Crystal, Symmetry, Case, Theory, Remark, Result
"calcium-doped Hf0.5Zr0.5O2, monoclinic P21/c polymorph, 3.12% cation-site substitution, 1.56% of O sites vacant as compensation", -, "in-plane lattice fixed to the polar phase's (001) plane at -3% biaxial strain, most stable orientation of this phase, one Zr16Hf15CaO63 special quasirandom structure", r2SCAN, not checked against measurements, shortest edge of the pseudocubic cell 4.904 Å; middle edge of the pseudocubic cell 5.111 Å; longest edge of the pseudocubic cell 5.440 Å
isolated slab with 8 metal-atom layers built from bulk ferroelectric Pca21 HfO2 in the (011) orientation, -, "polar axis ∥ c, adsorbate-free, P+ and P− faces refer to the as-cut slab", r2SCAN+rVV10, "not checked against measurements; the film left that phase as it relaxed, and what it became depends on the search", effective coordination number in cation layer 7 (counted from the polarization's positive face) 6.5; effective coordination number in cation layer 8 (counted from the polarization's positive face) 5.6
a-InGaZnO (In:Ga:Zn = 2:1:3), -, "Zn atom (neighbours O at 1.90, 1.95 and 1.96 Å; nearest metal Ga at 2.88 Å; 1.91 Å from the defect) at an O vacancy (charge +1; the missing O was bonded to 1 Ga and 3 Zn; nearest metals Ga at 1.8 Å, Zn at 1.9 Å, Zn at 2.4 Å, Zn at 2.4 Å and Zn at 3.3 Å)", HSE06 on r2SCAN geometries, a learned potential made the glass; it may ionize in a larger cell; this form is never the stable one in HSE06, net s spin on the atom (in its PAW sphere) 0.032 electrons; net p spin on the atom (in its PAW sphere) 0.040 electrons; net d spin on the atom (in its PAW sphere) 0.009 electrons
bare (110) face of tungsten, -, "reaction [C4H9O3P]H* + HfCp2Me2 → [C4H9O3P]Hf(C5H5)2Me* + CH4 (HfCp2Me2 = bis(cyclopentadienyl)dimethylhafnium) at a full inhibitor layer of butylphosphonic acid (bound by BuPO3H2 → PC4H10O3* + ½ H2; 5.4 per nm²), less one molecule per cell,, surface cell area 1.48 nm², p = 10 Pa", transition-state theory on r2SCAN+rVV10, not checked against measurements; its electronic state is in doubt; the reference layer relaxed to a lower form; with estimated vibrations, Arrhenius activation energy of the reaction from the adsorbed state (250 °C) 1.67 eV; log10 of the prefactor of the reaction from the adsorbed state in s⁻¹ (250 °C) 10.0; log10 of the rate constant of the reaction from the adsorbed state in s⁻¹ (250 °C) -6.0
the gas-phase reaction NiF2 → NiF + F, -, -, a collision-limit estimate on ωB97M-V//PBE0-D3(BJ), not checked against measurements; the program warned about an electronic state, log10 of an upper bound on the high-pressure rate constant in s⁻¹ (200 °C) -36.8; log10 of an upper bound on the high-pressure rate constant in s⁻¹ (300 °C) -27.4; log10 of an upper bound on the high-pressure rate constant in s⁻¹ (400 °C) -20.9
bare NiAl (110) substrate, -, "C atom (in CO; bonded to O, and to Ni of the surface) of reacted CO2 (split into O (on Al and Ni) and CO (on Ni)), adsorbed at an areal density of 1.08/nm²", PBEsol ΔSCF on r2SCAN+rVV10 geometries, not checked against measurements; other products may be lower, "core-level C 1s binding-energy shift (relative to C bonded to 2 O in gaseous CO2, after adding the adsorbate-free surface's work function) -6.35 eV"
clean (001) surface of C54-type TiSi2, -, "reaction Ru(tmm)(CO)3 → Ru(tmm)(CO)2* + CO* (Ru(tmm)(CO)3 = tricarbonyl(trimethylenemethane)ruthenium) at a full inhibitor layer of pyridine (bound by pyridine → C5H4N* + H*; 3.8 per nm²), surface cell area 1.57 nm², p = 10 Pa", transition-state theory on optB88-vdW//r2SCAN+rVV10, "not checked against measurements; from a constrained structure, not a true saddle; the slab has a lower form; the top may be a constrained point on the way into the layer; with estimated vibrations", Arrhenius activation energy of the reaction from the adsorbed state (250 °C) 2.54 eV; log10 of the rate constant of the reaction from the adsorbed state in s⁻¹ (250 °C) -13.0; log10 of the reverse rate constant in s⁻¹ (250 °C) -8.8; log10 of the reaction probability per collision (250 °C) -23.8
RuAl (CsCl-type) Σ9[1-10](221) STGB with Cu on Al sites, -, segregant areal density 1.25 nm^-2, RPBE, not checked against measurements, segregation energy from the same sort of site in bulk RuAl (negative if bound) (most stable site) -0.39 eV
single Sn atom on freestanding 1H-phase MoTe2 monolayer with two Te vacancies on opposite faces at nearest sites, -, -, rev-vdW-DF2 on r2SCAN+rVV10 geometries, the same calculation in r2SCAN+rVV10 missed its lab check, "binding energy (at its deepest site, against the free atom, positive if bound) 3.05 eV; energy relative to the free atom (at the transition state for passing through) -2.43 eV; energy relative to an adatom on the pristine sheet (at its deepest site) -1.87 eV; energy relative to an adatom on the pristine sheet (at the transition state for passing through) -1.25 eV"
3C-silicon carbide, F-43m, "Y atom occupying a Si lattice site, growth conditions chosen to minimise the dopant's formation energy, chemical potentials of -1.23 eV (Y) and -0.58 eV (Si) referenced to the elements", r2SCAN with HSE06 band edges, not converged with the cell's size; not checked against measurements, formation energy with Fermi level at valence band top (charge 0) 5.11 eV; formation energy with Fermi level at valence band top (charge -1) 6.24 eV; formation energy with Fermi level in mid gap 5.11 eV
interstitial hydrogen in low-density amorphous InGaZnO4 (4.75 g/cm³), -, "168-atom supercell, sample 6", HISS, a learned potential made the glass; not checked against measurements, "transition level below conduction band (+1/-1, between each charge's most stable site, counting only the hydride at -1) -0.28 eV; transition level below conduction band (+1/-1, between each charge's most stable site) 0.00 eV"
Ca-substituted polar orthorhombic HfO2 with Ca on 3.12% of cation sites and 1.56% of the O sites vacant to compensate it, -, "ε = +3% (biaxial), (111) film, Hf31CaO63 SQS supercell, uniform P reversal along the tetragonal-mediated path", HSE06 on r2SCAN+rVV10 geometries, "not checked against measurements; the tetragonal structure is no minimum here, so the path may pass by others", switching barrier 33.4 meV per formula unit
amorphous Si3N4 with 4.3 NH2 and 4.3 NH per nm², -, "Mo(CO)6 adsorbed on a full inhibitor layer of trichloro(propyl)silane (bound by Si(nPr)Cl3 + H* → SiC3H7Cl2* + HCl; 2.6 per nm²), less one molecule per cell,, 1.16 nm² cell", optB88-vdW//r2SCAN+rVV10, not checked against measurements; one patch of a glass that a learned potential made; the slab has a lower form, molecular adsorption energy (negative if bound) -0.67 eV
wurtzite-structure AlN with an overall cation-site Y fraction of 16.7% and the dopants filling adjacent cation layers along c in turn, -, "supercell of Al40Y8N48, σij = 0 for all components", r2SCAN, the same calculation in r2SCAN+rVV10 missed its lab check, optical permittivity perpendicular to c 4.90; optical permittivity along c 4.76
amorphous SiO2 with 4.1 OH per nm², -, "C atom (in a molecule with no bond to the surface; bonded to 2 H, N and C) of intact adsorbed (3-aminopropyl)triethoxysilane, coverage 0.69 per nm²", r2SCAN on r2SCAN+rVV10 geometries, "one small patch, and a learned potential made the glass; the surface is metastable, as it has a lower form", "Bader charge of C (ground state) 0.34 e; Bader charge of C (with the core hole, counting its charge) -0.76 e; adsorbate's gain of Bader electrons with the core hole (which overstates the charge transfer) 0.07"
alpha-aluminum oxide, -, "N atom occupying an O lattice site next to a Si atom occupying an Al lattice site, C1-symmetric defect with net charge 0", r2SCAN, -, bond length Si-N (at the defect) 1.721 Å; net spin moment 0 μB
gas-phase reaction In(CH2Ph)Cl2 → InCl2 + CH2Ph, -, -, a collision-limit estimate on ωB97M(2)//PBE0-D3(BJ), not checked against measurements, log10 of an upper bound on the high-pressure rate constant in s⁻¹ (200 °C) -4.8; log10 of an upper bound on the high-pressure rate constant in s⁻¹ (300 °C) -0.6; log10 of an upper bound on the high-pressure rate constant in s⁻¹ (400 °C) 2.4
PdAl, P213, Al-rich by 0.2 at.%, PBEsol + dilute-defect thermodynamics, the same calculation in r2SCAN missed its lab check on diffusion in compounds, "effective activation energy at 300 °C of diffusion by the Al vacancy, formation plus migration 3.77 eV; effective activation energy at 300 °C of diffusion by the Pd vacancy, formation plus migration 2.89 eV; effective activation energy at 300 °C of diffusion by the Al antisite-vacancy pair, formation plus migration 2.93 eV; effective activation energy at 300 °C of diffusion by the Pd antisite-vacancy pair, formation plus migration 6.83 eV; effective activation energy at 300 °C of diffusion by the divacancy, formation plus migration 4.17 eV; effective activation energy at 300 °C of diffusion by the Al interstitial, formation plus migration 3.16 eV"
Mn at the symmetric tilt GB in hcp Ru with boundary plane (11-23) and tilt axis [1-100], -, "replacing Ru, 1.21 solute atoms per nm²", LDA + Landauer transport, the same calculation in r2SCAN missed its lab check on pure metals' clean boundaries; what a magnetic solute adds depends strongly on the functional; may not be converged, specific resistance added to the clean boundary's -0.001 fΩ m²; specific resistance 0.644 fΩ m²; mean electron reflection probability 52.8 %; Landauer conductance per area 0.8203 ×10¹⁵ S/m²
reaction cyclo[CH2CH2CH2CHCH]* → cyclo[CH2CH2CHCHCH]* + H* on Si-terminated CoSi2(111), -, -, rev-vdW-DF2, this method missed its lab check, activation barrier from the adsorbed reactant 0.74 eV; energy of the transition state relative to the gas-phase reactant -0.03 eV
"Ge(OH)3-GeH3 + HF reaction in water (Ge-Ge cleavage, Ge cluster model)", -, "extra explicit waters: 3, etchant: 1 M, mechanism: associative", LC-ωPBE-D3(BJ)/SMD//B3LYP-D4, this method missed its lab check; ωB97M-V's barriers for Ge and SiGe are far above those from measured etch rates, "Gibbs energy barrier at 25 °C (largest rise from the reactants or any minimum reached first) 171.1 kJ/mol; log10 of the Eyring rate per bond in s⁻¹ (25 °C, 1 mol/L of etchant) -17.2"
titanium diboride, P6/mmm, "aluminum impurity atoms dissolved, element-rich limits at μi = μi(pure element) or where a vacancy formation energy reaches zero, other compounds neglected", optB86b-vdW on r2SCAN geometries, the same calculation in r2SCAN missed its lab check; may not be converged with the cell's size; this route is in doubt, "equilibrium activation energy of diffusion by Ti vacancies, from its most stable site (Ti-rich) 11.21 eV; equilibrium activation energy of diffusion by Ti vacancies, from its most stable site (B-rich) 7.46 eV"
gas-phase ion-pair formation e⁻ + AlMe2(nPr) → AlMe(nPr)⁺ + CH3⁻ + e⁻, -, -, r2SCAN-D4//ωB97X-D3(BJ), not checked against measurements, thermochemical threshold energy at 0 K 9.35 eV
tantalum(V) nitride, Cmcm, Ni interstitial defect, r2SCAN with HSE06 band edges, a lower state may be missing; a further charge may be stable; a charge may not be stable, highest stable charge 4 e